Computed values

ordered ZnTe0.5Se0.5 (No. 26) by Stillinger-Weber (force field) → bulk modulus 74 GPa
Hf3S2SeTe3 (No. 157), ultrathin sheet, 3 layers by TM (remark: doubtful) → E_vac − E_F 4.70 eV
NbMo2Se4Te2 (Cm), sheet, 2 layers by rVV10 → cleaving energy 0.47 J/m²
Ir4Co2Ru3 intermetallic (No. 71) by r²SCAN (remark: doubtful: it includes the strain energy of another functional's geometry) → mixing enthalpy with respect to I4/mmm Ir4Co5 and I4/mmm Ir4Ru5 83.63 meV per atom
Cd7Se3Te4 (No. 160), substitutional sulfur on the tellurium site (site 1 of 4), 1 in 12 by r²SCAN → substitution energy E_sub -0.49 eV
platinum sulfide (PtS2) (No. 227), (001) slab, 10.0 Å film by LDA → calculated VBM–CBM gap 0.38 eV [observed: bulk PtS2 (P-3m1): band gap 0.95 eV (layer-type structure)]
Mg14InSn intermetallic (No. 123), neutral magnesium vacancy (site 1 of 5), 32-atom cell, from the pure elements by MACE-MPA-0 (machine-learned potential) → formation energy E_f 0.71 eV
strontium aluminum oxide (SrAl4O7) (No. 15), substitutional selenium on the aluminum site (site 1 of 2), 1 in 8 by r²SCAN+D3(BJ)-ATM → cell spin magnetic moment 1 μ_B
titanium indium nitride (Ti2In2N) (No. 166), (10-11) slab, 8.1 Å film by LDA (remark: doubtful: it includes the strain energy of another functional's geometry) → specific surface energy 2.00 J/m²
Ir2Ba2BGe2 (No. 12) by PBEsol → density of states within about 0.4 eV of the Fermi energy 0.389 states/eV per atom
RuCo2Ni2Al5 (Cm), Zn substituting for Co (14-fold site), 1 in 6 by PBEsol → lattice constant a 7.078 Å, lattice parameter b 4.080 Å, lattice parameter c 8.680 Å, doped-site bond distance d_avg, averaged over the 14 nearest neighbours 2.713 Å, per-atom volume change ΔV/V_0 1.495 %
Cr2Al3 (P4132), (001) surface, 12.9 Å film by r²SCAN (remark: doubtful) → mean distance to the closest neighbouring atom 2.566 Å, z_max − z_min of the slab's atomic positions 12.95 Å, minimum interatomic distance 2.397 Å
MgScIrPt intermetallic (No. 99), substitutional zinc on the magnesium site, 1 in 8 by r²SCAN+SOC → density of states within about 0.4 eV of the Fermi energy 0.228 states/eV per atom
MgLiCl2Br (No. 11) by AM05 → volume 23.0 A^3/atom
CsCo2S2 (I4/mmm), (100) surface, 5.6 Å film by PBEsol+DMFT → largest lasting magnetic moment of any d shell in the paramagnetic regime 0.624 μ_B, largest instantaneous d-shell magnetic moment 1.525 μ_B, quasiparticle mass enhancement factor m*/m_b 1.888
tantalum molybdenum selenide (TaMo3Se8) (No. 6), substitutional bismuth on the molybdenum site (site 3 of 3), 1 in 6 by PBEsol → density of states within about 0.4 eV of the Fermi energy 0.401 states/eV per atom
Fe4Pt4Ni5 intermetallic (No. 2), neutral nickel on the iron site, 26-atom cell, from the pure elements by MACE-MPA-0 (machine-learned potential) → formation energy E_f 0.21 eV
FeNi4Al intermetallic (No. 12), (100) slab, 11.4 Å film by PBEsol → density of states within about 0.2 eV of the Fermi energy 0.919 states/eV per atom, spin polarization around the Fermi energy -39.45 %, maximum atom-resolved spin moment 2.585 μ_B
SnGe3S2Te2 (No. 6), substitutional aluminum on the germanium site (next to 1 S), 1 in 12 by LDA (remark: doubtful: it includes the strain energy of another functional's geometry) → substitution energy E_sub -0.47 eV
zirconium aluminum indium nitride (Zr12Al5InN6) (No. 189) by r²SCAN → mass per unit volume 5.961 g/cm3, mean distance to the closest neighbouring atom 2.447 Å, lattice constant a 5.627 Å, lattice parameter c 14.51 Å, average bond length from In to its 12 closest atoms 3.146 Å, average bond length from Al to its 12 closest atoms 3.124 Å
platinum gallium silicide (PtGaSi) (No. 129), neutral silicon on the gallium site, 24-atom cell by r²SCAN → density of states within about 0.4 eV of the Fermi energy 0.274 states/eV per atom
In2ZnPdPt2Hf3 (No. 8) by vdW-DF2 → density of states within about 0.4 eV of the Fermi energy 0.428 states/eV per atom
copper chromium selenide (Cu2CrSe4), ultrathin sheet by HSE06 → E_vac − E_CBM 4.45 eV
Zr8C4O (No. 115), neutral zirconium self-interstitial, 26-atom cell by LDA → density of states within about 0.4 eV of the Fermi energy 0.582 states/eV per atom
NiPd5GeSi2 (No. 38) by HSE03 → calculated VBM–CBM gap 0.00 eV
ordered Ta0.5Nb0.5N(10-10) (No. 189), 5.9 Å film by r²SCAN → mean distance to the closest neighbouring atom 2.105 Å, z_max − z_min of the slab's atomic positions 4.291 Å, minimum interatomic distance 2.029 Å
Mg2PdGa8 intermetallic (No. 65), substitutional lead on the gallium site (site 1 of 3), 1 in 24 by PBEsol → lattice constant a 6.025 Å, lattice parameter b 6.148 Å, lattice parameter c 10.77 Å, doped-site bond distance d_avg, averaged over the 12 nearest neighbours 3.146 Å, per-atom volume change ΔV/V_0 3.130 %
Y4Au3Al (Pmm2) by HSE06 → density of states within about 0.4 eV of the Fermi energy 0.637 states/eV per atom
GaNb2C MAX phase (No. 194) by optPBE-vdW → density of states within about 0.4 eV of the Fermi energy 0.412 states/eV per atom
AlSr3O4H (No. 140), neutral strontium vacancy (10-fold site), 36-atom cell by r²SCAN → average outward displacement of the defect's nearest neighbors 0.199 Å, max. displacement of host atoms 0.224 Å
TaPd (P4/nmm), Al substituting for Pd, 1 in 16 by HSE06 (remark: doubtful: it includes the strain energy of another functional's geometry) → substitution energy E_sub 0.63 eV
europium hydride (EuH2) (No. 62), (001) slab, 3.5 Å film by HSE06 → maximum atom-resolved spin moment 6.708 μ_B